First-principles data

We ran PET-OMat-S (machine-learned potential) on rhombohedral C<sub>2</sub>MoSi [R3m, rhombohedral] (remark: without LO-TO splitting) and found that its top zone-centre optical mode is 760 1/cm.
When trigonal In<sub>2</sub>NSb [P3m1, trigonal] is calculated with PBEsol+D3(BJ) (remark: doubtful), the electronic DOS in a window of about ±0.2 eV centered on the Fermi energy is 0.251 states/eV per atom and the average Fermi velocity is 8.082 10⁵ m/s.
When AgAl [P-6m2] (+1.6% uniaxial strain along [0001]) is calculated with PBE, the mean strain normal to the load axis is -0.449 %.
We ran SevenNet-0 (machine-learned potential) on monoclinic Ge<sub>5</sub>Si<sub>4</sub>Sn [Cm, monoclinic] and found that its lowest zone-center optical phonon frequency (negative if imaginary) is 61.20 1/cm.
We ran MACE-MPA-0 (machine-learned potential) on tetragonal BaCaNb<sub>2</sub>O<sub>6</sub> [P4/mmm, tetragonal] and found that its bulk modulus is 170 GPa.
We ran PET-OMat-S (machine-learned potential) on gamma′-Fe4C [Pm-3m] and found that its cell volume per atom is 10.6 A^3/atom.
We ran PBE on tetragonal Br<sub>3</sub>Mg<sub>2</sub>PbSb [P4/mmm, tetragonal] and found that its lowest zone-center optical phonon frequency (negative if imaginary) is -70.52 1/cm.
We ran PBE on cubic Mn<sub>2</sub>Se<sub>4</sub>Zn [Fd-3m, cubic] (+1.5% uniaxial strain along [001]) and found that its electronic DOS in a window of about ±0.4 eV centered on the Fermi energy is 0.518 states/eV per atom, its spin polarisation in the vicinity of the Fermi level is 29.48 % and its maximum local spin moment is 3.628 μB.
When H-lanthanum borate (-1% uniaxial strain along [001]) is calculated with HSE06, the computed E<sub>g</sub>^dir is 6.541 eV.
When Bi₂TiAlO₆ [Amm2] is calculated with AM05, the total magnetic moment per atom is 0.00 μB/atom.
We ran PET-OMAD-S (machine-learned potential) on hexagonal B<sub>2</sub>SiTi<sub>3</sub> [P6<sub>3</sub>/mmc, hexagonal] and found that its heat of formation is -0.46 eV atom⁻¹.
We ran PBEsol on Sr2ZrSnO6 [P4/m] (+0.5% biaxial strain in the (110) plane) and found that its cell volume per atom is 13.6 A^3/atom.